First-principles data

| formula | system | theory | remark | ⁴⁷Ti QCC [MHz] |
|---|---|---|---|---|
| rutile (TiO2) | substitutional Os impurity at the Ti site, charge +2, spin 1, about C2h symmetry, nucleus: Ti with 6 O at 1.84 to 2.09 Å, 3.05 Å from the atom with the most spin, mean of 2 alike | DD-PBE0 on HSE06 geometries | not checked against measurements | -14.4 |
| tetragonal SrTiO3 | substitutional W impurity at the Ti site, charge +1, spin 1/2, about C1 symmetry, nucleus: Ti with 6 O at 1.88 to 2.02 Å, 3.92 Å from the atom with the most spin | PBEsol on HSE06 geometries | not checked against measurements; some of the distortion may be the host's own | -4.19 |